DFT results

cubic BaSiF6 [Fm-3m, #225]; PBE0; calculated smallest direct gap 9.82 eV; volumetric mass density 2.95 g cm⁻³; vs lab value: BaSiF6 (R-3m): density = 4.29 g/cm³ (294 K)
hexagonal LaThOF5 [P-6m2, #187]; r²SCAN; formation energy -4.41 eV atom⁻¹
orthorhombic Na5InO4 [Pmmn, #59], ion: Na, by: vacancy, directions: 1; a learned potential (on structures that it relaxed and DFT didn't); MLIP energy barrier for sodium migration via the vacancy mechanism 0.21 eV
monoclinic Na2HfSe3 [C2/m, #12]; HSE06+D3; net magnetic moment μ 0.00 μB/atom